DFT results

At the DFT (PBEsol) level, the (110) face of thallium indium bromide Tl₄InBr₅ in I4/m, #87 (14.6 Å thick film) shows an EA of 3.07 eV. At the MACE-MPA-0 (machine-learned potential) level, intermetallic Ni₂AuCu₈ in C2/m, #12 shows a G_H of 52.93 GPa, a modulus of elasticity (Hill average) of 141.5 GPa, a VRH Poisson's ratio of 0.336, a polycrystalline P-wave velocity of 4.623 km/s, a speed of sound (shear waves, polycrystal) of 2.296 km/s and a Debye temperature from elastic constants of 331.7 K. At the r2SCAN meta-GGA level, a Rh_Ti center in C54-TiSi₂ (with 25% rhodium) shows an electronic DOS in a window of about ±0.4 eV centered on the Fermi energy of 0.346 states/eV per atom. At the r2SCAN+D3(BJ)-ATM level, an I_S center (site 1 of 2) in 4Hb-TaS₂ in P6₃/mmc, #194 (1 of 24 replaced) shows an energy of substitution of 1.10 eV. At the DFT (PBEsol) level, the silver lutetium telluride AgLuTe₂ in P3̄m1, #164 shows a mean atomic volume of 26.5 Å³/atom. At the rVV10 level, a 2D slab of La₂GeI₂ in P3̄m1, #164 (3 layers thick) shows an E_vac − E_VBM of 4.95 eV. According to v2-sregTM, the (110) face of Nb₂HfCN₂ in I4mm, #107 (6.7 Å thick film) has a work function of 2.96 eV. According to mBEEF, a Sn_Al center in AuCu3-type Al₃U (1 of 24 replaced) (remark: not the ground state; doubtful: it includes the strain energy of another functional's geometry) has an energy of substitution of -0.11 eV. According to HSE06 hybrid DFT, the (100) surface of Ti5In2Sb in I4/mmm (6.2 Å film) has a work function of 4.19 eV. According to OFR2, the (100) face of intermetallic TiCu₈ in I4/mmm, #139 (7.7 Å thick film) has an electronic DOS in a window of about ±0.2 eV centered on the Fermi energy of 0.605 states/eV per atom. At the DFT (PBEsol) level, a P_O center in CdRb₂Se₂O₆ in R3̄m, #166 (1 of 24 replaced) shows a total magnetic moment per cell of 1 μB and a largest single-site spin moment (m_max) of 0.405 μB. According to HSE06 hybrid DFT, intermetallic Pt₂Au₂Cu₃ in P1̄, #2 has an electronic DOS in a window of about ±0.4 eV centered on the Fermi energy of 0.278 states/eV per atom.